Simulation summary

Calculations on a Ga atom (with a share of the trapped electrons; neighbours O at 1.83, 1.89 and 1.91 Å; nearest metal Ga at 2.44 Å; 1.66 Å from the defect) at an O vacancy (charge 0; the missing O was bonded to 2 In and 2 Ga; nearest metals Ga at 1.7 Å, Ga at 1.8 Å, In at 2.0 Å, In at 2.4 Å and In at 3.5 Å) in amorphous phase of In-Ga-Zn-O with 3:2:1 cation stoichiometry with LAK on r2SCAN geometries (remark: such values missed their lab check; a learned potential made the glass; includes a lasting rearrangement of the glass) yield a quadrupole coupling C_Q of ⁷¹Ga of 21.3 MHz and a field-gradient asymmetry η of 0.28.

With LDA on r2SCAN+rVV10 geometries, we obtain for a shorted capacitor of wurtzite AlN (0001) between Ni(001) electrodes (8 cation planes thick, fcc Ni strained to fit the film, abrupt single-domain model) (remark: the same calculation in r2SCAN+rVV10 missed its lab check; the electrode is strained by up to 5.8%; includes any change in the interface's bonding) a change in the electron barrier on polarization switching (pointing away from the electrode minus toward it) of -0.08 eV.

Calculations on Ga diffusing by the vacancy mechanism in Sc-Al compound ScAl (Pm-3m) (Ga_Sc + V_Sc start, lowest-energy pair with Ga on the Al site, rich limits from the elemental phases or spontaneous vacancy formation, competing phases ignored) with r2SCAN (remark: this method missed its lab check; the whole cell distorts, so it may depend on the cell's size; an upper bound; diffusion in real samples may be far faster) yield an activation energy of diffusion with equilibrium vacancies (Sc-rich) of 2.16 eV and an activation energy of diffusion with equilibrium vacancies (Al-rich) of 1.18 eV.

With r2SCAN, we obtain for MgZnO2, Pmc2₁ phase, with 12.5% of Zn replaced by Al (2.6 × 10^21 cm^-3) (ordered alloy, periodically repeated neutral dopants, lattice constants fixed at the undoped r2SCAN values, no SOC) (remark: not checked against measurements) a Fermi level above the conduction band edge of 1.543 eV.

Calculations on a cell of 16 CaO formula units in the NaCl structure with 8 Ba substituting for Ca (space group P1, single quasi-random configuration, relaxed stress-free cell, referred to pseudocubic axes a ≤ b ≤ c) with r2SCAN+rVV10 (remark: not checked against measurements; includes local shifts around the defects) yield a mean polar displacement of Ca along a of 0.070 Å, a mean polar displacement of Ca along b of 0.068 Å, a mean polar displacement of Ca along c of 0.124 Å and an ionic polarization from formal charges of 15.0 μC/cm².

With r2SCAN+rVV10//rev-vdW-DF2, we obtain for Ni(Me-amd)2 adsorbed on Al/Ni-terminated NiAl(110) precovered with 11.0 H per nm² (1.64 nm² cell, Me-amd: N,N'-dimethylacetamidinate) (remark: the same calculation in rev-vdW-DF2 missed its lab check on clean surfaces) an adsorption energy (negative if bound) of -3.42 eV and a change in adsorption energy from the clean surface (positive if weaker) of 0.03 eV.

With ωB97M-V//ωB97X-D3(BJ), we obtain for gaseous Cr(CO)5(CNMe) (name: pentacarbonyl(methyl isocyanide)chromium) (remark: not checked against measurements) an adiabatic electron affinity (the anion is in loosely held pieces) of 0.44 eV and an anion vertical detachment energy (the anion is in loosely held pieces) of 2.62 eV.

With r2SCAN ΔSCF on HSE06 geometries, we obtain for an In atom (bonded to 5 O at 2.08 to 2.26 Å; 2.7 Å from the defect's centre; 0.8 Å into the bixbyite In2O3 from the interface) at an O vacancy with added F (charge +1; 1.4 Å into the amorphous Al2O3 from the interface) in a stack of bixbyite In2O3(001) capped with amorphous Al2O3 (remark: atoms' shifts narrowly missed their lab check; one small model of the interface) a core-level In 3d binding-energy shift (relative to the same atom without the defect) of 0.64 eV.